First-principles data

zinc tin arsenide (#115) / r2SCAN+rVV10 / occupied As 4s band centre relative to the VBM: -10.97 eV / occupation n_4p per As atom: 4.0 / occupied As 4p band centre relative to the VBM: -2.91 eV
K2ZrBr4Cl2 (C2/m) / r2SCAN+rVV10 / occupied Cl 3p band centre relative to the VBM: -1.94 eV
RbTlGa2Cl8 (R-3) / r2SCAN+rVV10 / occupied Ga 4s band centre relative to the VBM: -7.59 eV / occupation n_4p per Ga atom: 1.5 / occupation n_3p per Cl atom: 5.4 / occupied Cl 3p band centre relative to the VBM: -1.33 eV
C20H28NiS6 (#2) / r2SCAN+rVV10 / occupied S 3p band centre relative to the VBM: -3.52 eV
SnBeAg2Se4 (#121) / r2SCAN+rVV10 / occupied Se 4p band centre relative to the VBM: -3.24 eV
GdKCs2I6 (#225) / r2SCAN+rVV10 / occupied Gd 4f band centre relative to the VBM: -4.27 eV / occupation n_5p per I atom: 5.5 / occupied I 5p band centre relative to the VBM: -1.04 eV
PuAgBa3S6 (#167) / r2SCAN+rVV10 / occupied Pu 5f band centre relative to the VBM: -1.52 eV / occupation n_3p per S atom: 4.9 / occupied S 3p band centre relative to the VBM: -1.86 eV
BaZnSiS4 (Fdd2) / r2SCAN+rVV10 / occupied S 3p band centre relative to the VBM: -1.87 eV
FeTlBr3 (#62) / r2SCAN+U+rVV10 / occupied Br 4p band centre relative to the VBM: -2.14 eV
ZrZn6Ba6S14 (#140) / r2SCAN+rVV10 / occupied S 3p band centre relative to the VBM: -1.97 eV
thallium cobalt trichloride (#194) / r2SCAN+U / occupied Cl 3p band centre relative to the VBM: -1.92 eV
Ba3As2S8 (#14) / r2SCAN+rVV10 / occupied S 3p band centre relative to the VBM: -1.86 eV
Ag2SbBr5 (#8) / r2SCAN+rVV10 / occupied Br 4p band centre relative to the VBM: -2.44 eV
NiLaBaTe3 (#63) / r2SCAN+rVV10 / occupied Ni 3d band centre relative to the VBM: -1.65 eV / occupation n_5s per Te atom: 1.7 / occupied Te 5s band centre relative to the VBM: -10.99 eV / occupation n_5p per Te atom: 4.8 / occupied Te 5p band centre relative to the VBM: -2.70 eV
SnAgNa2Br5 (#36) / r2SCAN+rVV10 / occupied Br 4p band centre relative to the VBM: -2.68 eV
CuNa2SbS3 (#14) / r²SCAN / occupied S 3p band centre relative to the VBM: -2.70 eV
Tl5I4Br (#71) / r2SCAN+rVV10 / occupied Br 4p band centre relative to the VBM: -2.17 eV
KPbMnCl6 (C2/c) / r2SCAN+U+rVV10 / occupied Mn 3d band centre relative to the VBM: -3.78 eV / occupation n_3p per Cl atom: 5.5 / occupied Cl 3p band centre relative to the VBM: -1.91 eV
ZnYCsTe2Se (#63) / r2SCAN+rVV10 / occupied Te 5s band centre relative to the VBM: -10.45 eV / occupation n_5p per Te atom: 4.9 / occupied Te 5p band centre relative to the VBM: -1.70 eV / occupation n_4p per Se atom: 5.0 / occupied Se 4p band centre relative to the VBM: -2.61 eV
Cs5SbSe4Br2 (#38) / r2SCAN+rVV10 / occupied Se 4p band centre relative to the VBM: -1.00 eV / occupation n_4p per Br atom: 5.8 / occupied Br 4p band centre relative to the VBM: -1.75 eV
Cs2GeTe3 (#12) / r2SCAN+rVV10 / occupied Te 5s band centre relative to the VBM: -9.98 eV / occupation n_5p per Te atom: 4.6 / occupied Te 5p band centre relative to the VBM: -1.28 eV
TlAg3TiTe4 (P-43m) / r2SCAN+rVV10 / occupied Ti 3d band centre relative to the VBM: -1.79 eV / occupation n_5s per Te atom: 1.8 / occupied Te 5s band centre relative to the VBM: -11.05 eV / occupation n_5p per Te atom: 4.6 / occupied Te 5p band centre relative to the VBM: -2.44 eV
SnCuNaS3 (#11) / r²SCAN / occupied S 3p band centre relative to the VBM: -3.57 eV
PbNaRb2Br5 (#36) / r2SCAN+rVV10 / occupied Br 4p band centre relative to the VBM: -1.14 eV